In-Ga-Zn oxide (amorphous, 10:1:1 metal atomic ratio), In atom (neighbours O at 2.09, 2.11, 2.19 and 2.24 Å; H at 1.85 Å; nearest metal In at 3.25 Å; 1.85 Å from the defect) at an O vacancy holding one H (charge +1; as H on metal; the missing O was bonded to 4 In; nearest metals In at 2.2 Å, In at 2.2 Å, In at 2.5 Å, In at 3.1 Å and Zn at 3.4 Å) by LAK ΔSCF on r2SCAN geometries (remark: not checked against measurements; a learned potential made the glass; without the cell's charged background, about 0.2 eV higher per unit of positive charge) → In 3d core-level binding energy shift relative to the In average in the defect-free film 0.21 eV
AlN(0001), with OH on three in four of the top Al atoms and H2O on the rest, band of the Al-O stretch of OH bonded to Al (mixed with the motion of the slab's own bonds; 8 modes per cell), 1.0 nm² cell by PBEsol (remark: the slab has an unscreened polarization field) → intensity-weighted band centre (harmonic) 683 1/cm
otherwise hydrogen-terminated 4H-SiC(000-1) surface with steps one bilayer high, reaction Al(CH3)3(g) → Al(CH3)2* + CH3* (dissociative adsorption) at two neighbouring atoms of a step's edge (bare Si and bare Si), 2.62 nm² surface cell by HSE06-D3(BJ)//r2SCAN+rVV10 (remark: not checked against measurements; a structure isn't fully relaxed; its electronic state is in doubt) → adsorption energy before reaction (negative if bound) -1.86 eV, E(product) − E(separated reactants) -3.32 eV
a single W adatom on W(110) with Ta in a quarter of its top layer by r2SCAN+rVV10 (remark: not checked against measurements; the added element's arrangement is assumed) → activation energy for adatom hopping along the easiest direction 1.610 eV
intermediate 2 of the aqueous Ga(OH)<sub>2</sub>(H<sub>2</sub>O)-AsH<sub>2</sub> + H<sub>3</sub>PO<sub>4</sub> reaction (Ga-As bond breaking, cluster model of GaAs), 6 further explicit waters, etchant at 1 mol/L, a path on which the metal first binds the new group; at this point: with the bond whole and a new group other than water on the metal by B3LYP-D4/C-PCM → interatomic distance r(Ga-As) for the bond to the departing group 2.491 Å
diamond cubic Si (Fd-3m), interstitial Ru, in its lowest form at each charge by HSE06 (remark: a charge isn't stable at this strain) → strain-induced change in formation energy of the defect in charge state -1 with the Fermi level at the valence band maximum, most favourable orientation, (001) biaxial strain of -2% -126 meV, strain-induced change in formation energy of the defect in charge state -1 with the Fermi level at the valence band maximum, most favourable orientation, (001) biaxial strain of +2% -201 meV, strain-induced shift in formation energy for the lowest-energy defect orientation, uniaxial stress along [110], -1% strain, q = -1, E<sub>F</sub> = E<sub>VBM</sub> -94 meV, strain-induced shift in formation energy for the lowest-energy defect orientation, uniaxial stress along [110], +1% strain, q = -1, E<sub>F</sub> = E<sub>VBM</sub> -48 meV
decomposition of surface-bound BH<sub>2</sub>Br to surface-bound BH<sub>2</sub> and bromine adatom on Mo(111) by harmonic transition-state theory on r2SCAN+rVV10//rev-vdW-DF2 (remark: the same calculation in rev-vdW-DF2 missed its lab check on barriers; no saddle, as the path falls straight to the products; a reactant or product has no intact minimum) → log10(k<sub>rev</sub>/s⁻¹) at 300 °C, per site at unit coverages -4.0
amorphous indium gallium oxide with an atomic In:Ga ratio of 1:5, Ga atom (neighbours O at 1.78, 1.81 and 1.84 Å; nearest metal Ga at 2.82 Å; 1.47 Å from the defect) at an O vacancy (charge +1; the missing O was bonded to 1 In and 2 Ga; nearest metals Ga at 1.5 Å, Ga at 2.0 Å, In at 2.5 Å, Ga at 3.3 Å and Ga at 3.6 Å) by LAK on r2SCAN geometries (remark: a learned potential made the glass; this form is never the stable one in HSE06) → l = 0 component of the spin population in the atom's PAW augmentation sphere 0.029 electrons, n<sub>p</sub>↑ − n<sub>p</sub>↓ within the atomic PAW sphere 0.064 electrons, d-projected spin population within the atomic PAW sphere 0.017 electrons
gaseous Mo(CO)2(NH3)⁻, anion of: amminedicarbonylmolybdenum by ωB97M-V//ωB97X-D3(BJ) → spin multiplicity of the ground state 2
hexagonal gallium(III) nitride, missing nitrogen atom neighboring an interstitial hydrogen atom, net spin moment: 1 μB for charge +1, 0 μB for charge 0 by r²SCAN (remark: one charge is never the lowest (negative U); such values missed their lab check) → 0 K emission peak width (FWHM) for capture of a VBM hole by the 0 charge state 0.41 eV
Ru (ruthenium metal) (P6<sub>3</sub>/mmc, hexagonal), randomly distributed substitutional Si on Ru sites, 12.0 defects per 100 lattice sites by PBEsol → ρ<sub>calc</sub> 11.7 g/cm^3, volume change relative to the perfect crystal with the same number of lattice sites (uncertainty at least 0.5 percentage points) -0.6 %
non-crystalline Si<sub>3</sub>N<sub>4</sub> with 4.3 surface NH<sub>2</sub> and 4.3 surface NH per square nanometer, reaction N-H* + SiMe3(OMe) → N-SiMe3* + MeOH (SiMe3(OMe) = methoxytrimethylsilane), 1.16 nm² supercell by ωB97M-V//r2SCAN+rVV10 (remark: not checked against measurements; its edge-sharing tetrahedra may be unusually reactive; one patch of a glass that a learned potential made; the slab has a lower form) → energy of the adsorbed products relative to the separated reactants -0.26 eV, reaction energy including product desorption, relative to the separated reactants 0.10 eV, energy required to desorb the gaseous product 0.36 eV
the gas-phase dissociative electron attachment e⁻ + SiH2Cl2 → SiH2Cl⁻ + Cl by PBE0-D3(BJ)//ωB97X-D3(BJ) (remark: not checked against measurements) → thermodynamic energy threshold E<sub>thr</sub> at 0 K 2.86 eV
H<sub>2</sub> interstitial in amorphous InGaZnO<sub>4</sub> with a low mass density of 5.53 g cm⁻³, mean over sites beside voids by HSE06 + transition-state theory with r2SCAN prefactors (remark: a learned potential made the glass; not checked against measurements) → lg of the lowest-barrier H<sub>2</sub> → metal–H + hydroxyl rate in s⁻¹, 0 charge state, 100 °C 2.9, lg of the lowest-barrier H<sub>2</sub> → metal–H + hydroxyl rate in s⁻¹, 0 charge state, 250 °C 5.3, lg of the lowest-barrier H<sub>2</sub> → metal–H + hydroxyl rate in s⁻¹, 0 charge state, 400 °C 6.6
an O vacancy holding two H in amorphous In-Ga-Zn oxide (In:Ga:Zn = 1:3:2), mean over sites by HISS (remark: a learned potential made the glass; not checked against measurements) → ΔE<sub>r</sub> per H, empty vacancy (charge 0) + H<sub>2</sub>(g) → filled vacancy (charge 0), Fermi level at the conduction-band minimum, negative = exothermic 0.18 eV, ΔE<sub>r</sub> per H, empty vacancy (charge +2) + H<sub>2</sub>(g) → filled vacancy (charge 0), Fermi level at the conduction-band minimum, negative = exothermic -0.48 eV
In-Ga-Zn oxide (amorphous, 3:1:1 metal atomic ratio), In atom (bonded to 5 O; 3.64 Å from the defect) at an O vacancy holding one H (charge -1; as H on metal; the missing O was bonded to 2 In and 1 Zn; nearest metals In at 1.6 Å, In at 2.1 Å, In at 2.2 Å, Zn at 2.6 Å and Zn at 3.1 Å) by LAK on r2SCAN geometries (remark: such values missed their lab check, which had only other elements; a learned potential made the glass; it may ionize in a larger cell; metals trap two of the electrons, and in HSE06 such forms are almost never as stable as charge +1) → ¹¹⁵In nuclear quadrupole coupling constant (C_Q) 183 MHz